First-principles data

[transition-state theory on rev-vdW-DF2//r2SCAN+rVV10] amorphous SiO2 with 4.1 OH/nm², reaction CCTBA → Co2(CO)5(C6H10)* + CO (CCTBA = dicobalt hexacarbonyl tert-butylacetylene), 1.45 nm² surface unit cell, gas-phase pressure of 10 Pa (remark: this method missed its lab check on sticking probabilities; a lower path may exist; one patch of a glass that a learned potential made; the saddle may be that of another motion; the slab has a lower form): log10 of the net turnover frequency in s⁻¹ at 150 °C, neglecting competing reactions = -11.0, log10 of the net turnover frequency in s⁻¹ at 250 °C, neglecting competing reactions = -9.0, log10 of the net turnover frequency in s⁻¹ at 350 °C, neglecting competing reactions = -7.6, log10 of the net turnover frequency in s⁻¹ at 450 °C, neglecting competing reactions = -6.6
[transition-state theory on ωB97M-V//r2SCAN+rVV10] amorphous Al2O3 with 7.2 OH/nm², reaction [C2H3O2]* + Mo(cht)(CO)3 → [C2H3O2]Mo(cht)(CO)2* + CO (Mo(cht)(CO)3 = tricarbonyl(cycloheptatriene)molybdenum) at a full inhibitor layer of acetic acid (bound by AcOH + OH* → C2H3O2* + H2O; 5.4 per nm²), 1.11 nm² surface unit cell, gas-phase pressure of 10 Pa (remark: not checked against measurements; an unconfirmed saddle; one patch of a glass that a learned potential made; the reference layer relaxed to a lower form; the slab has a lower form; with estimated vibrations): log10 of the net turnover frequency in s⁻¹ at 150 °C, neglecting competing reactions = -12.6, log10 of the net turnover frequency in s⁻¹ at 250 °C, neglecting competing reactions = -10.4, log10 of the net turnover frequency in s⁻¹ at 350 °C, neglecting competing reactions = -8.8
[transition-state theory on optB88-vdW//r2SCAN+rVV10] bare Ru(0001) surface, reaction HfCl4 → HfCl4* (between the inhibitors) at a full inhibitor layer of butanal (bound by butanal → C4H7O* + ½ H2; 3.8 per nm²), 1.57 nm² surface unit cell, gas-phase pressure of 10 Pa (remark: not checked against measurements; from a constrained structure, not a true saddle; the inhibitors move aside, over an unknown barrier; the top may be a constrained point on the way into the layer; with estimated vibrations): log10 of the net turnover frequency in s⁻¹ at 150 °C, neglecting competing reactions = 4.0, log10 of the net turnover frequency in s⁻¹ at 250 °C, neglecting competing reactions = 3.4, log10 of the net turnover frequency in s⁻¹ at 350 °C, neglecting competing reactions = 2.9
[transition-state theory on r2SCAN+rVV10] non-crystalline Si3N4 with 4.3 surface NH2 and 4.3 surface NH per square nanometer, reaction N-H* + Si(nBu)(OH)3 → N-Si(nBu)(OH)2* + H2O (Si(nBu)(OH)3 = butyltrihydroxysilane), 1.16 nm² surface unit cell, gas-phase pressure of 10 Pa (remark: this method missed its lab check on sticking probabilities; its edge-sharing tetrahedra may be unusually reactive; one patch of a glass that a learned potential made; the slab has a lower form; with estimated vibrations): log10 of the net turnover frequency in s⁻¹ at 150 °C, neglecting competing reactions = -6.4, log10 of the net turnover frequency in s⁻¹ at 250 °C, neglecting competing reactions = -5.6, log10 of the net turnover frequency in s⁻¹ at 350 °C, neglecting competing reactions = -5.3, log10 of the net turnover frequency in s⁻¹ at 450 °C, neglecting competing reactions = -5.1
[transition-state theory on r2SCAN+rVV10] amorphous HfO2 with 6.7 OH/nm², reaction [C6H6N]* + Hf(OtBu)4 → OtBu* + [C6H6N]Hf(OtBu)3 (Hf(OtBu)4 = tetrakis(tert-butoxo)hafnium) at a full inhibitor layer of aniline (bound by aniline + OH* → C6H6N* + H2O; 4.2 per nm²), less one molecule per cell,, 1.19 nm² surface unit cell, gas-phase pressure of 10 Pa (remark: not checked against measurements; an unconfirmed saddle; crowded by its periodic images; one patch of a glass that a learned potential made; with estimated vibrations): log10 of the net turnover frequency in s⁻¹ at 150 °C, neglecting competing reactions = -14.7, log10 of the net turnover frequency in s⁻¹ at 250 °C, neglecting competing reactions = -13.1, log10 of the net turnover frequency in s⁻¹ at 350 °C, neglecting competing reactions = -11.9
[transition-state theory on optB88-vdW//r2SCAN+rVV10] bare W(110), reaction Hf(NMe2)4 → C8H23HfN4* + H* (by C-H scission; Hf(NMe2)4 = tetrakis(dimethylamido)hafnium) at a full inhibitor layer of trimethylamine (bound by NMe3 → C3H8N* + ½ H2; 3.4 per nm²), 1.48 nm² cell, gas at 10 Pa (remark: not checked against measurements; an unconfirmed saddle; assumes that the H is carried off; the inhibitors move aside, over an unknown barrier; with estimated vibrations): log10 of the net turnover frequency in s⁻¹ at 150 °C, neglecting competing reactions = -8.6, log10 of the net turnover frequency in s⁻¹ at 250 °C, neglecting competing reactions = -8.2, log10 of the net turnover frequency in s⁻¹ at 350 °C, neglecting competing reactions = -8.0